Q: What does DFT-r2SCAN give for Tc2C (P6_3/mmc, #194)?
A: The bare Drude plasma energy is 6.01 eV, the unscreened plasma energy (minimum over polarisation directions) is 4.95 eV, the percentage of solar radiation absorbed by an opaque slab is 43 %, the VLT (10 nm film) is 10 %, the hyperbolic window width is 0.16 eV and the ⟨ε2^inter⟩ (800–2500 nm) is 12.

Q: What does r2SCAN+rVV10 give for K2Pa2NpSe6 (C2/m)?
A: The electron effective mass m* is 1.30 m0.

Task: estimate the DFT-r2SCAN result for Nb6InSn (Amm2, #38).
Answer: density of states at the Fermi level 0.72 per eV per atom

Task: estimate the DFT-r2SCAN result for Sr8La3Ru3O21 (P1, #1).
Answer: mean Bader basin volume V_Bader of Sr 16.5 Å³, mean Bader basin volume V_Bader of La 19.0 Å³, mean Bader basin volume V_Bader of Ru 9.4 Å³ and mean Bader basin volume V_Bader of O 14.4 Å³